Calculated properties

crystal; space group; method; density [g/cc]; nearest-neighbor distance averaged over all atoms [Å]; a-axis length [Å]; lattice parameter c [Å]; avg. NN distance at the Fe site (4 neighbors) [Å]
ScIrFeB2; I-4m2, #119; r²SCAN; 9.115; 2.166; 3.563; 9.030; 2.225